Calculated properties

formula & system & functional & remark & result \\
\hline
Si(100)-(2×1), with one H on each dimer atom & reaction Si-H* + B(OiPr)3 → Si-B(OiPr)2* + iPrOH (ligand exchange on a hydrogen-ended surface), 1.18 nm² cell & HSE06-D3(BJ)//r2SCAN+rVV10 & its k-points omit Γ, so the gap may be too wide & theoretical energy gap of the unreacted thin slab including surface states 2.12 eV; pre-reaction HOMO level of the slab relative to E$_{vac}$ -5.50 eV; slab LUMO energy relative to vacuum before the reaction step -3.38 eV; theoretical transition-state bandgap of the thin slab with surface states included 2.11 eV; theoretical HOMO–LUMO gap of the thin slab after reaction (including surface states, any gaseous by-product removed) 2.13 eV; E$_{HOMO}$ − E$_{vac}$ of the slab after the reaction step with any gaseous product removed -4.95 eV \\
Ge(110) surface with each topmost Ge atom bonded to one H atom & etch step (*Ge)(*GeH)2Ge• + NF3(g) → (*Ge)(*GeH)2GeF + NF2(g) (the dangling bond taking F from NF3), computational cell spanning 1.36 nm² in the surface plane & r2SCAN+rVV10 & its k-points omit Γ, so the gap may be too wide & theoretical E$_{gap}$ (thin slab, incl. surface states, before reaction) 0.82 eV; theoretical transition-state bandgap of the thin slab with surface states 0.79 eV; theoretical HOMO–LUMO gap of the thin slab after the step (including surface states, any gaseous product removed) 2.13 eV \\
(2×1)-reconstructed Si$_{0.5}$Ge$_{0.5}$(100) surface with each dimer atom terminated by one chlorine atom & etch step (*Si)GeCl3 + *Si-Cl → *Si-*Si + GeCl4(g), where the two that stay were already bonded before the step (GeCl4 leaving, with a neighbour's Cl; once the site has reacted with 2 HCl), initial d(Ge-Cl) = 2.15, 2.15, 2.15 Å and d(Ge-Si) = 2.43 Å at the reacting Ge, 2.43 Å bond broken, cell area 1.22 nm² & r2SCAN+rVV10 & includes the strain of a crowded layer; its k-points omit Γ, so the gap may be too wide; may include the relief of strain in an etched pit; one random arrangement of the alloy & theoretical HOMO–LUMO gap of the thin slab after the step (including surface states, any gaseous product removed) 1.13 eV \\
α-cristobalite SiO2(101) with 4.9 single silanols per nm² & reaction Ga-O-H* + AlMe3 → Ga-O-AlMe2* + CH4 (next cycle's ligand exchange; following O-H* + GaMe3 → O-GaMe2* + CH4 and then O-GaMe2* + H2O → O-GaMe(OH)* + CH4 and then O-GaMe(OH)* + H2O → O-Ga(OH)2* + CH4; the grafted Ga is bonded to one O and one OH of the surface), 1.63 nm² cell & HSE06-D3(BJ)//r2SCAN+rVV10 & the starting surface has a lower form & theoretical energy gap of the unreacted thin slab including surface states 7.13 eV; pre-reaction HOMO level of the slab relative to E$_{vac}$ -8.66 eV; slab LUMO energy relative to vacuum before the reaction step -1.53 eV; theoretical transition-state bandgap of the thin slab with surface states included 5.87 eV; theoretical HOMO–LUMO gap of the thin slab after reaction (including surface states, any gaseous by-product removed) 5.64 eV; E$_{HOMO}$ − E$_{vac}$ of the slab after the reaction step with any gaseous product removed -7.17 eV \\
fluorinated bixbyite-phase Y$_2$O$_3$(111), surface F density 9.3 nm⁻² & etch step *YF2 + HCl(g) → *YF2-Cl + H (on 1 O) (HCl splitting its H-Cl bond), initial Y coordination: O at 2.20, O at 2.22, O at 2.28, O at 2.33, F at 2.29, F at 2.38 Å, lateral cell area 1.94 nm² & HSE06-D3(BJ)//r2SCAN+rVV10 & one edge is a state of the slab's back; the surface has many forms, and lower ones may exist & theoretical E$_{gap}$ (thin slab, incl. surface states, before reaction) 4.44 eV; E$_{HOMO}$ (slab, before reaction, vs. vacuum) -6.30 eV; lowest unoccupied level of the slab relative to the vacuum level before reaction -1.87 eV; theoretical electronic gap of the thin slab model with surface-bound products, counting surface states 4.42 eV \\
adsorbate-free (1$\bar{1}$02) surface of alpha-phase Al$_2$O$_3$ & etch step PF3(g) → F (on 1 Al) + PF2 (on 2 Al and 1 O) (PF3 breaking its P-F bond), computational cell spanning 1.22 nm² in the surface plane & HSE06-D3(BJ)//r2SCAN+rVV10 & - & theoretical E$_{gap}$ (thin slab, incl. surface states, before reaction) 5.74 eV; E$_{HOMO}$ (slab, before reaction, vs. vacuum) -7.38 eV; lowest unoccupied level of the slab relative to the vacuum level before reaction -1.64 eV; theoretical electronic gap of the thin slab model with surface-bound products, counting surface states 5.38 eV \\
anatase TiO$_2$(101) without adsorbates & reaction ZrCl4 → ZrCl3* + Cl* (dissociative adsorption), calculated in a cell of 1.16 square nanometers & HSE06-D3(BJ)//r2SCAN+rVV10 & - & theoretical energy gap of the unreacted thin slab including surface states 4.04 eV; pre-reaction HOMO level of the slab relative to E$_{vac}$ -8.58 eV; slab LUMO energy relative to vacuum before the reaction step -4.54 eV; theoretical transition-state bandgap of the thin slab with surface states included 3.58 eV; theoretical E$_{gap}$ (thin slab, incl. surface states, products adsorbed) 3.52 eV \\
β-Si$_3$N$_4$(10$\bar{1}$0) surface with 4.5 NH$_2$ groups and 4.5 NH groups per nm² & etch step (*N)3Si(NH2) + HF(g) → (*N)2SiF(NH2) + *NH (HF breaking the Si-N back bond), computational cell spanning 1.32 nm² in the surface plane & HSE06-D3(BJ)//r2SCAN+rVV10 & - & theoretical E$_{gap}$ (thin slab, incl. surface states, before reaction) 4.67 eV; E$_{HOMO}$ (slab, before reaction, vs. vacuum) -5.52 eV; lowest unoccupied level of the slab relative to the vacuum level before reaction -0.85 eV; theoretical transition-state bandgap of the thin slab with surface states 4.82 eV; theoretical electronic gap of the thin slab model with surface-bound products, counting surface states 4.84 eV \\
fluorinated monoclinic ZrO2(001), with 7.5 bridging F per nm² & etch step HF(g) → F (on 1 Zr) + H (on 1 O) (HF splitting its H-F bond, starting over Zr and O), 1.07 nm² cell & r2SCAN+rVV10 & - & theoretical E$_{gap}$ (thin slab, incl. surface states, before reaction) 4.43 eV; theoretical electronic gap of the thin slab model with surface-bound products, counting surface states 4.41 eV \\
a-Si$_2$N$_2$O with coverages of 1.7 nm⁻² for NH$_2$, 3.4 nm⁻² for OH and 3.4 nm⁻² for NH & etch step (*NH)2(*O)Si(OH) + HCl(g) → (*NH)2SiCl(OH) + *OH (HCl breaking the Si-O back bond), at the Si atom initially bonded to two O (1.62, 1.66 Å) and two N (1.70, 1.73 Å), 1.66 Å bond cleaved, 1.18 nm² surface cell & HSE06-D3(BJ)//r2SCAN+rVV10 & one patch of a glass that a learned potential made; one site of one small amorphous model; the surface is metastable, as it has a lower form & theoretical E$_{gap}$ (thin slab, incl. surface states, before reaction) 5.19 eV; E$_{HOMO}$ (slab, before reaction, vs. vacuum) -6.25 eV; lowest unoccupied level of the slab relative to the vacuum level before reaction -1.06 eV \\
hydrogen-covered Si(001) (2×1 reconstruction, lateral strain +1.5%) & neutral Sb atom on Si's site, calculated in a cell of 2.44 square nanometers & HSE06-D3(BJ)//r2SCAN+rVV10 & a state is metallic, and so sensitive to the k-mesh; its electronic state is in doubt; its k-points omit Γ, so the gap may be too wide & theoretical gap of the thin slab with its surface states (with Sb in the fourth atomic layer (between the dimer rows)) 0.09 eV; theoretical gap of the thin slab with its surface states (with Sb in the fourth atomic layer (under a dimer row)) 0.10 eV; theoretical E$_g$ of the slab (surface states included), Sb in the sixth atomic layer 0.09 eV; theoretical gap of the thin slab with its surface states (with Sb in the ninth atomic layer) 0.09 eV \\